- antipolar orthorhombic ZrO₂ (space group Pbca) in which aluminum substitutes for 3.12% of the cations and chlorine for 1.56% of the anions, stress-free, one quasi-random Zr31AlO63Cl cell: DFT-LDA (remark: not checked against measurements) ΔE relative to the polar Pca2_1 phase -3.0 meV per formula unit
- reaction Ru(chd)(CO)3* → Ru(cyclo[CH2CHCHCHCHCH])(CO)3* + H* on Al-terminated RuAl(100) precovered with 1.9 CH3CH(CH2)CH3 per nm², 1.61 nm² cell, chd: 1,3-cyclohexadiene: rev-vdW-DF2 (remark: this method missed its lab check on clean surfaces' barriers) E_TS − E_IS, with the adsorbed reactant as initial state 1.17 eV
- amorphous Ga-Zn mixed oxide with a molar Ga-to-Zn ratio of 1:5, Ga atom (with a share of the trapped electrons; neighbours O at 1.85, 1.93 and 1.96 Å; nearest metal Ga at 2.58 Å; 1.58 Å from the defect) at an O vacancy holding one H (charge -1; as H on metal; the missing O was bonded to 2 Ga and 1 Zn; nearest metals Ga at 1.4 Å, Ga at 1.6 Å, Zn at 1.7 Å, Zn at 3.2 Å and Zn at 3.3 Å): r2SCAN ΔSCF (remark: not checked against measurements; a learned potential made the glass; it may ionize in a larger cell; metals trap two of the electrons, and in HSE06 such forms are almost never as stable as charge +1; without the cell's charged background, about 0.2 eV higher per unit of positive charge) gallium 2p core-level binding energy minus its mean value in the film without defects -0.64 eV
- amorphous In-Ga mixed oxide with a molar In-to-Ga ratio of 2:1, O atom (bonded to 3 In and 1 Ga; 3.65 Å from the defect) at interstitial H (charge +1; as a hydroxyl; nearest metals In at 2.3 Å, Ga at 2.4 Å, Ga at 2.7 Å, In at 3.0 Å and In at 3.2 Å): HSE06 on r2SCAN geometries (remark: such values missed their lab check; a learned potential made the glass) NQCC C_Q for ¹⁷O 3.20 MHz
- amorphous In-Zn oxide (In:Zn = 2:1), O atom (bonded to 2 In and 1 Zn; 3.74 Å from the defect) at interstitial H (charge -1; as H on metal; nearest metals Zn at 1.7 Å, In at 2.1 Å, In at 2.2 Å, In at 3.0 Å and In at 3.0 Å): r²SCAN (remark: such values missed their lab check; a learned potential made the glass; usually not the lowest form at this charge) NQCC C_Q for ¹⁷O 3.16 MHz, EFG asymmetry parameter η 0.59
- amorphous HfSiO4, reaction Si-O + HCl → Si-Cl + H-O of one molecule with one Si-O bond, mean over 2 typical bonds: r2SCAN+rVV10 (remark: barely checked against measurements; a learned potential made the glass; probably about 0.2 eV too low, to judge by coupled cluster on molecules; the search is unsure in glasses with a metal; many such bonds gave no path; the molecule may have easier ways to react; at some sites the attacked bond doesn't fully break; at some sites it includes the molecule's move from another atom, where it may react more easily) reaction barrier measured from the molecule's most stable state beside the bond 1.30 eV
- tetragonal α-cristobalite SiO₂(101) with single silanols (4.9 per square nanometre) and 4.9 added HCl per square nanometre, one impact of a neutral 50 eV Ar atom, incident along the normal, aimed at a point 0.1 Å from the highest Si atom, on a line that passes 1.42 Å from Cl 2.3 Å above the top and 0.07 Å from H 0.8 Å above the top, slab at 0 K, depths below the host's highest atom, negative above it: r2SCAN molecular dynamics (remark: one trajectory, not a mean) instantaneous penetration depth of the projectile at 27.3 fs -1.93 angstrom, instantaneous penetration depth of the projectile at 33.3 fs -1.32 angstrom, instantaneous penetration depth of the projectile at 79.1 fs 0.02 angstrom, instantaneous penetration depth of the projectile at 199.3 fs -0.76 angstrom, instantaneous penetration depth of the projectile at 354.4 fs -2.24 angstrom, instantaneous penetration depth of the projectile at 501.3 fs -4.33 angstrom
- reconstructed clean monoclinic HfO₂(001) in which each replaced O then gave way to 2 Cl, at 5.7 per nm², recoil ejection of HfCl4 from the surface, kick along the outward normal to the group HfCl4 as a whole with ligands that it shared with its neighbours, which has 2 Hf-O and 3 Cl-Hf bonds to the surface and whose Hf lies 2.26 Å below the highest atom, 1.06 nm² cell at 0 K, one trajectory after a recoil of 6.713 eV: r2SCAN molecular dynamics (remark: may be off, as the trajectory didn't conserve energy well) maximum atomic displacement in the slab as the HfCl₄ clears the surface 2.47 angstrom